Simulation summary

Compound  Space group  Theory  Result
BaThAs2  R-3m, rhombohedral  r2SCAN+rVV10  centre of gravity of the occupied As 4s states with respect to the top of the valence band -9.25 eV; number of electrons in occupied 4p states per As atom 4.2; centre of gravity of the occupied As 4p states with respect to the top of the valence band -1.30 eV
CmPoBr  P4/nmm  r2SCAN+rVV10  centre of gravity of the occupied Br 4p states with respect to the top of the valence band -4.47 eV
Ag3Sc3TiSe8  R-3m, rhombohedral  r²SCAN  centre of gravity of the occupied Se 4p states with respect to the top of the valence band -2.81 eV
ScGaTe3  Pnma  r2SCAN+rVV10  centre of gravity of the occupied Te 5s states with respect to the top of the valence band -11.01 eV; number of electrons in occupied 5p states per Te atom 4.4; centre of gravity of the occupied Te 5p states with respect to the top of the valence band -2.43 eV
Cs2GeI2Br2  I4/mmm, tetragonal  r2SCAN+rVV10  centre of gravity of the occupied I 5p states with respect to the top of the valence band -2.62 eV; number of electrons in occupied 4p states per Br atom 5.6; centre of gravity of the occupied Br 4p states with respect to the top of the valence band -2.48 eV
Sr3SnAs4  Pnma  r2SCAN+rVV10  centre of gravity of the occupied As 4p states with respect to the top of the valence band -2.15 eV
ScPSe3S  P-1, triclinic  r2SCAN+rVV10  centre of gravity of the occupied S 3p states with respect to the top of the valence band -3.11 eV
RbNaLa2Br8  P2/m, monoclinic  r2SCAN+rVV10  centre of gravity of the occupied Br 4p states with respect to the top of the valence band -1.05 eV
TlFe2Br6  C2  r2SCAN+U+rVV10  centre of gravity of the occupied Br 4p states with respect to the top of the valence band -2.07 eV
Cs5InCl6  C2/m  r2SCAN+rVV10  centre of gravity of the occupied Cl 3p states with respect to the top of the valence band -1.70 eV
Cs2TlBr3  C2/m  r2SCAN+rVV10  centre of gravity of the occupied Br 4p states with respect to the top of the valence band -1.04 eV
AuPaCl6  P-1, triclinic  r2SCAN+rVV10  centre of gravity of the occupied Cl 3p states with respect to the top of the valence band -2.20 eV
Cs3Sc2PuTe6  C2/m, monoclinic  r2SCAN+rVV10  centre of gravity of the occupied Pu 5f states with respect to the top of the valence band -0.67 eV; number of electrons in occupied 5s states per Te atom 1.7; centre of gravity of the occupied Te 5s states with respect to the top of the valence band -10.51 eV; number of electrons in occupied 5p states per Te atom 4.8; centre of gravity of the occupied Te 5p states with respect to the top of the valence band -1.99 eV
KInSnCl6  P312, trigonal  r2SCAN+rVV10  centre of gravity of the occupied Sn 5s states with respect to the top of the valence band -4.26 eV; number of electrons in occupied 5p states per Sn atom 1.3; number of electrons in occupied 3p states per Cl atom 5.5; centre of gravity of the occupied Cl 3p states with respect to the top of the valence band -2.47 eV
Cu2Ga2TeS3  C2, monoclinic  r²SCAN  centre of gravity of the occupied Te 5s states with respect to the top of the valence band -11.62 eV; number of electrons in occupied 5p states per Te atom 4.4; centre of gravity of the occupied Te 5p states with respect to the top of the valence band -3.14 eV; number of electrons in occupied 3p states per S atom 4.7; centre of gravity of the occupied S 3p states with respect to the top of the valence band -4.34 eV
Tl2AgCdBr5  Cmc21, orthorhombic  r2SCAN+rVV10  centre of gravity of the occupied Cd 4d states with respect to the top of the valence band -7.99 eV; number of electrons in occupied 4p states per Br atom 5.5; centre of gravity of the occupied Br 4p states with respect to the top of the valence band -2.24 eV
AsSAt  P21/c  r2SCAN+rVV10  centre of gravity of the occupied At 6p states with respect to the top of the valence band -1.55 eV
Tl3VCl6  P21/c  r2SCAN+U+rVV10  centre of gravity of the occupied Cl 3p states with respect to the top of the valence band -2.51 eV
In4BrCl3  Pmn21, orthorhombic  r2SCAN+rVV10  centre of gravity of the occupied Cl 3p states with respect to the top of the valence band -3.06 eV
Cs2GeCl4  I4/mmm, tetragonal  r2SCAN+rVV10  centre of gravity of the occupied Cl 3p states with respect to the top of the valence band -3.29 eV
La2CuScTe5  Cmc21, orthorhombic  r2SCAN+rVV10  centre of gravity of the occupied Sc 3d states with respect to the top of the valence band -2.52 eV; number of electrons in occupied 5s states per Te atom 1.7; centre of gravity of the occupied Te 5s states with respect to the top of the valence band -11.19 eV; number of electrons in occupied 5p states per Te atom 4.5; centre of gravity of the occupied Te 5p states with respect to the top of the valence band -2.82 eV
NaCuNpBr6  P-31c, trigonal  r2SCAN+U+rVV10  centre of gravity of the occupied Br 4p states with respect to the top of the valence band -2.55 eV
Ac6MnGe2S14  P3, trigonal  r2SCAN+rVV10  centre of gravity of the occupied Ge 4s states with respect to the top of the valence band -10.37 eV; number of electrons in occupied 4p states per Ge atom 2.2; number of electrons in occupied 3p states per S atom 4.6; centre of gravity of the occupied S 3p states with respect to the top of the valence band -2.44 eV
K5BiCl8  I-4  r2SCAN+rVV10  centre of gravity of the occupied Cl 3p states with respect to the top of the valence band -1.09 eV
Hg2PuCl8  P-1, triclinic  r2SCAN+rVV10  centre of gravity of the occupied Cl 3p states with respect to the top of the valence band -1.84 eV
Ag5PS4Cl2  Amm2, orthorhombic  r²SCAN  centre of gravity of the occupied Cl 3p states with respect to the top of the valence band -3.00 eV
RbLaMgCl6  P-31c, trigonal  r2SCAN+rVV10  centre of gravity of the occupied Cl 3p states with respect to the top of the valence band -0.84 eV
K2CeCuCl8  P-1  r2SCAN+U+rVV10  centre of gravity of the occupied Cu 3d states with respect to the top of the valence band -3.19 eV; number of electrons in occupied 3p states per Cl atom 5.5; centre of gravity of the occupied Cl 3p states with respect to the top of the valence band -1.45 eV
Sr4SnTe5  I4, tetragonal  r2SCAN+rVV10  centre of gravity of the occupied Te 5p states with respect to the top of the valence band -1.61 eV
Ga5P3Se2S  Pmm2, orthorhombic  r²SCAN  centre of gravity of the occupied Se 4p states with respect to the top of the valence band -2.90 eV; number of electrons in occupied 3p states per S atom 4.6; centre of gravity of the occupied S 3p states with respect to the top of the valence band -2.07 eV
RbNpBr6  C2/m, monoclinic  r2SCAN+rVV10  centre of gravity of the occupied Br 4p states with respect to the top of the valence band -1.83 eV
CsCo2PuCl8  R32, rhombohedral  r2SCAN+U  centre of gravity of the occupied Pu 5f states with respect to the top of the valence band -0.85 eV; number of electrons in occupied 3p states per Cl atom 5.5; centre of gravity of the occupied Cl 3p states with respect to the top of the valence band -2.42 eV